Computed values

Q: What does DFT (LDA) give for Pca2₁ Hf0.5Zr0.5O2 with Ca on 3.12% and W on 3.12% of the cation sites (stress-free, one quasi-random Hf15Zr15CaWO64 cell) (remark: not checked against measurements)?
A: The lattice constant a is 5.199 Å, the lattice constant b is 5.000 Å and the lattice constant c is 5.020 Å.

Q: What does DFT (LDA) give for (In, Nb) co-doped SrTiO3 perovskite (1 In and 1 Nb on Ti sites per 8 f.u.) (lowest arrangement found, stress-free, space group P1, pseudocubic axes a ≤ b ≤ c) (remark: not checked against measurements)?
A: The lattice constant a is 3.891 Å, the lattice constant b is 3.899 Å, the lattice constant c is 3.899 Å, the volume per formula unit is 59.14 Å³, the mean bond angle at the anions that join octahedra is 166.4 degrees and the largest deviation of a cell angle from 90° is 0.3 degrees.

Task: estimate the DFT-PBEsol result for (Zn, Si) co-doped layered hexagonal AlN with 16.7% Zn and 16.7% Si on the cation sites, layers held flat (clamped to the wurtzite phase's (0001) plane at -3% biaxial strain, one quasi-random Al32Zn8Si8N48 cell) (remark: not checked against measurements).
Answer: lattice constant a 3.012 Å and lattice constant c 5.097 Å

Task: estimate the DFT-PBEsol result for zinc-blende-type AlN alloyed with Mg and W at cation fractions of 25% and 8.33%, respectively (stress-free, one quasi-random Al32Mg12W4N48 cell) (remark: not checked against measurements).
Answer: lattice constant a 4.491 Å

Q: What does r²SCAN+rVV10 give for polar orthorhombic (Pca21) HfO2 with Sc on 6.25% of the cation sites and H on 3.12% of the anion sites (stress-free, one quasi-random Hf30Sc2O62H2 cell) (remark: not checked against measurements)?
A: The lattice constant a is 5.222 Å, the lattice constant b is 5.016 Å and the lattice constant c is 5.047 Å.

Q: What does DFT-PBEsol give for polar orthorhombic (Pca21) HfO2 with Mg on 6.25% of the cation sites and W on 6.25% of the cation sites (stress-free, one quasi-random Hf28Mg2W2O64 cell) (remark: not checked against measurements)?
A: The lattice constant a is 5.221 Å, the lattice constant b is 4.998 Å and the lattice constant c is 5.032 Å.

Task: estimate the DFT (LDA) result for (Mg, Zr) co-doped layered hexagonal Al0.75Sc0.25N with 8.33% Mg and 8.33% Zr on the cation sites, layers held flat (stress-free, one quasi-random Al28Sc12Zr4Mg4N48 cell) (remark: not checked against measurements).
Answer: lattice constant a 3.436 Å and lattice constant c 4.280 Å

Task: estimate the r²SCAN+rVV10 result for perovskite BaZrO3 with 1 Ba replaced by La and 1 O by N in a supercell of 8 formula units (lowest arrangement found, stress-free, space group C2, pseudocubic axes a ≤ b ≤ c) (remark: not checked against measurements).
Answer: lattice constant a 4.172 Å, lattice constant b 4.172 Å, lattice constant c 4.207 Å, volume per formula unit 73.22 Å³, mean bond angle at the anions that join octahedra 167.6 degrees and largest deviation of a cell angle from 90° 0.1 degrees

Q: What does DFT (LDA) give for the rock-salt phase of ZnO containing 4.17 at.% Na (cation basis) with a compensating O-site vacancy fraction of 2.08% (stress-free, one quasi-random Zn46Na2O47 cell) (remark: not checked against measurements)?
A: The lattice constant a is 4.221 Å.

Task: estimate the DFT (LDA) result for polar orthorhombic (Pca21) Hf0.5Zr0.5O2 with Y on 6.25% of the cation sites and W on 3.12% of the cation sites (stress-free, one quasi-random Zr15Hf14Y2WO64 cell) (remark: not checked against measurements).
Answer: lattice constant a 5.207 Å, lattice constant b 5.011 Å and lattice constant c 5.029 Å

Task: estimate the DFT-PBEsol result for ZnO, layered hexagonal, buckling suppressed by constraint, Be dopant on 8.33% of cation sites (clamped to the wurtzite phase's (0001) plane at +3% biaxial strain, one quasi-random Zn44Be4O48 cell) (remark: not checked against measurements).
Answer: lattice constant a 3.277 Å and lattice constant c 4.698 Å

Task: estimate the DFT-PBEsol result for w-GaN:Cr with Cr at 16.7% of cation sites (stress-free, one quasi-random Ga40Cr8N48 cell) (remark: not checked against measurements).
Answer: lattice constant a 3.188 Å and lattice constant c 5.172 Å

Task: estimate the DFT (LDA) result for layered hexagonal (held flat) Zn0.67Mg0.33O with Se on 8.33% of the anion sites (stress-free, one quasi-random Zn32Mg16O44Se4 cell) (remark: not checked against measurements).
Answer: lattice constant a 3.476 Å and lattice constant c 4.449 Å

Task: estimate the DFT-PBEsol result for AlN, layered hexagonal, buckling suppressed by constraint, Y dopant on 33.3% of cation sites (clamped to the wurtzite phase's (0001) plane at +3% biaxial strain, one quasi-random Al32Y16N48 cell) (remark: not checked against measurements).
Answer: lattice constant a 3.451 Å and lattice constant c 4.628 Å

Q: What does r²SCAN+rVV10 give for perovskite SrHfO3 with 2 Er for Hf and 1 O vacancy in 8 formula units (lowest arrangement found, stress-free, space group Pm, pseudocubic axes a ≤ b ≤ c) (remark: not checked against measurements)?
A: The lattice constant a is 4.082 Å, the lattice constant b is 4.113 Å, the lattice constant c is 4.122 Å, the volume per formula unit is 69.21 Å³, the mean bond angle at the anions that join octahedra is 155.7 degrees and the largest deviation of a cell angle from 90° is 0.5 degrees.

Q: What does DFT-PBEsol give for (Ca, Ti) co-doped layered hexagonal AlN with 16.7% Ca and 16.7% Ti on the cation sites, layers held flat (clamped to the wurtzite phase's (0001) plane at +3% biaxial strain, one quasi-random Al32Ca8Ti8N48 cell) (remark: not checked against measurements)?
A: The lattice constant a is 3.352 Å and the lattice constant c is 4.396 Å.

Task: estimate the DFT-r2SCAN result for layered hexagonal (held flat) AlN with Zn on 16.7% of the cation sites and Hf on 16.7% of the cation sites (clamped to the wurtzite phase's (0001) plane at 0% biaxial strain, one quasi-random Al32Zn8Hf8N48 cell) (remark: not checked against measurements).
Answer: lattice constant a 3.218 Å and lattice constant c 4.633 Å

Task: estimate the r²SCAN+rVV10 result for Ca-alloyed RP Sr4Ti3O10 (1 Sr → Ca per 2 f.u.) (stress-free, space group P1, the ideal Ruddlesden-Popper cell's axes a ≤ b) (remark: not checked against measurements).
Answer: lattice constant a 3.889 Å, lattice constant b 3.892 Å, lattice constant c 27.875 Å, volume per formula unit 210.94 Å³, mean bond angle at the anions that join octahedra 174.5 degrees and largest deviation of a cell angle from 90° 0.1 degrees

Task: estimate the r²SCAN+rVV10 result for ZnO, layered hexagonal, buckling suppressed by constraint, Ca dopant on 8.33% of cation sites (clamped to the wurtzite phase's (0001) plane at +2% biaxial strain, one quasi-random Zn44Ca4O48 cell) (remark: not checked against measurements).
Answer: lattice constant a 3.337 Å and lattice constant c 4.697 Å

Task: estimate the r²SCAN+rVV10 result for (Mg, Ti) co-doped layered hexagonal AlN with 8.33% Mg and 8.33% Ti on the cation sites, layers held flat (clamped to the wurtzite phase's (0001) plane at +1% biaxial strain, one quasi-random Al40Mg4Ti4N48 cell) (remark: not checked against measurements).
Answer: lattice constant a 3.178 Å and lattice constant c 4.355 Å

Task: estimate the DFT-PBEsol result for layered h-AlN (constrained flat) doped with 8.33 cat.% Si and with C on 8.33% of the anion sites (stress-free, one quasi-random Al44Si4C4N44 cell) (remark: not checked against measurements).
Answer: lattice constant a 3.290 Å and lattice constant c 4.187 Å

Q: What does DFT-PBEsol give for perovskite CaTiO3 with 1 La for Ca and 1 K for Ca in 8 formula units (lowest arrangement found, stress-free, space group R3, pseudocubic axes a ≤ b ≤ c) (remark: not checked against measurements)?
A: The lattice constant a is 3.839 Å, the lattice constant b is 3.839 Å, the lattice constant c is 3.839 Å and the volume per formula unit is 56.58 Å³.

Q: What does DFT-PBEsol give for wz-AlN containing Mg and Hf at overall cation-site fractions of 25% and 25%, with the dopants filling consecutive (0001) cation layers in turn (stress-free, Al24Mg12Hf12N48 cell) (remark: not checked against measurements)?
A: The lattice constant a is 3.270 Å and the lattice constant c is 5.230 Å.

Q: What does r²SCAN+rVV10 give for a (001) superlattice of perovskite BaTiO3 and BaZrO3 (1 and 1 cation planes in turn, stress-free, space group Amm2, pseudocubic axes a ≤ b) (remark: not checked against measurements)?
A: The lattice constant a is 4.151 Å, the lattice constant b is 4.151 Å, the lattice constant c is 4.047 Å, the volume per formula unit is 69.72 Å³, the mean bond angle at the anions that join octahedra is 173.9 degrees and the largest deviation of a cell angle from 90° is 0.3 degrees.

Task: estimate the r²SCAN+rVV10 result for Hf-substituted perovskite SrZrO3 (6 Hf on Zr sites per 8 formula units) (one quasi-random cell, stress-free, space group P21/m, pseudocubic axes a ≤ b ≤ c) (remark: not checked against measurements).
Answer: lattice constant a 4.076 Å, lattice constant b 4.084 Å, lattice constant c 4.084 Å, volume per formula unit 67.99 Å³, mean bond angle at the anions that join octahedra 157.0 degrees and largest deviation of a cell angle from 90° 0.3 degrees

Q: What does DFT-PBEsol give for ferroelectric orthorhombic ZrO2 (space group Pca21) with 1.56% of the anion sites occupied by N and 1.56% by Cl (stress-free, Zr32O62NCl cell) (remark: not checked against measurements)?
A: The lattice constant a is 5.272 Å, the lattice constant b is 5.068 Å and the lattice constant c is 5.087 Å.

Q: What does DFT (LDA) give for AlN, layered hexagonal, buckling suppressed by constraint, Dy dopant on 25% of cation sites (stress-free, one quasi-random Al36Dy12N48 cell) (remark: not checked against measurements)?
A: The lattice constant a is 3.436 Å and the lattice constant c is 4.424 Å.

Task: estimate the r²SCAN+rVV10 result for Hf-substituted perovskite SrZrO3 (2 Hf on Zr sites per 8 formula units) (one quasi-random cell, stress-free, space group P21/m, pseudocubic axes a ≤ b ≤ c) (remark: not checked against measurements).
Answer: lattice constant a 4.088 Å, lattice constant b 4.097 Å, lattice constant c 4.097 Å, volume per formula unit 68.61 Å³, mean bond angle at the anions that join octahedra 156.1 degrees and largest deviation of a cell angle from 90° 0.4 degrees

Task: estimate the DFT (LDA) result for SrO:Ba (rock salt, 8 Ba_Sr in 16 f.u.) (one quasi-random cell, stress-free, space group P1, pseudocubic axes a ≤ b ≤ c) (remark: not checked against measurements).
Answer: lattice constant a 5.261 Å, lattice constant b 5.262 Å, lattice constant c 5.262 Å, volume per formula unit 36.42 Å³ and largest deviation of a cell angle from 90° 0.2 degrees

Q: What does DFT (LDA) give for rutile TiO2 with 2 La for Ti and 1 O vacancy in 8 formula units (lowest arrangement found, (101) film clamped to the lattice of SnO2, space group P1, the ideal rutile cell's axes) (remark: not checked against measurements; the rutile cell is probably only metastable; the rutile cell is partly reconstructed; for one orientation of the dopants; the film keeps a shear from its dopants' order)?
A: The lattice constant a is 4.978 Å, the lattice constant b is 4.737 Å and the lattice constant c is 3.146 Å.

Q: What does r²SCAN+rVV10 give for (Mg, Si) co-doped layered hexagonal Al0.75Sc0.25N with 2.08% Mg and 2.08% Si on the cation sites, layers held flat (stress-free, one quasi-random Al34Sc12SiMgN48 cell) (remark: not checked against measurements)?
A: The lattice constant a is 3.397 Å and the lattice constant c is 4.243 Å.

Task: estimate the DFT-PBEsol result for perovskite BaZrO3 with 2 La for Ba and 1 Ba vacancy in 8 formula units (lowest arrangement found, stress-free, space group Pm, pseudocubic axes a ≤ b ≤ c) (remark: not checked against measurements).
Answer: lattice constant a 4.129 Å, lattice constant b 4.133 Å, lattice constant c 4.148 Å, volume per formula unit 70.77 Å³ and mean bond angle at the anions that join octahedra 162.8 degrees